Simulation summary

We ran r2SCAN+rVV10 on sodium lanthanum technetium oxide (NaLaTc2O6) (space group Pmn21) and found that its net moment is 0.00 μB/atom.

When jarosite-type NaV3(SO4)2(OH)6 is calculated with r2SCAN+U, the energy of formation is -1.80 eV/atom.

We ran r2SCAN+rVV10 on rubidium samarium titanium selenide (Rb2SmTiSe4) (space group R-3m) (remark: 4f moments left out) and found that its net moment is 0.00 μB/atom.

When V2O3F4 (space group P-1) is calculated with r2SCAN+U, the density is 3.32 g/cm³ and the energy above competing phases is -10 meV/atom.